DFT results

We ran PBEsol on r2SCAN+rVV10 geometries on a free-standing (110) slab of tetragonal (P42/nmc) HfO<sub>2</sub> with 2 cation layers (indexed on a 3.6 × 3.6 × 5.2 Å cell, with 2 × (O replaced by 2 F) on each face per 26 Å² cell) (remark: not checked against measurements; the film left that phase as it relaxed, and what it became depends on the search) and found that its area-normalized excess energy ΔE/2A (average of both faces, relative to the crystal and free HF and H<sub>2</sub>O at 0 K) is -1.424 J/m2, its energy with respect to the bulk monoclinic (P21/c) phase and isolated HF and H<sub>2</sub>O molecules at 0 K is -1020.8 meV per cation and its absolute difference in E<sub>vac</sub> between the top and bottom surfaces is 0.00 eV. We ran LDA on r2SCAN+rVV10 geometries on a free-standing (112) slab of tetragonal (P42/nmc) Hf<sub>0.5</sub>Zr<sub>0.5</sub>O<sub>2</sub> with 8 cation layers (indexed on a 3.6 × 3.6 × 5.2 Å cell, Hf and Zr in alternate planes, with 1 × (O replaced by 2 F) on each face per 37 Å² cell) (remark: not checked against measurements; the film left that phase as it relaxed, and what it became depends on the search) and found that its area-normalized excess energy ΔE/2A (average of both faces, relative to the crystal and free HF and H<sub>2</sub>O at 0 K) is 0.307 J/m2, its energy with respect to the bulk monoclinic (P21/c) phase and isolated HF and H<sub>2</sub>O molecules at 0 K is 172.4 meV per cation and its absolute difference in E<sub>vac</sub> between the top and bottom surfaces is 0.00 eV.